GaAl2In3P3Sb3 in Pmm2; DFT (r2SCAN); average distance d<sub>avg</sub> from In to the 4 nearest atoms 2.678 Å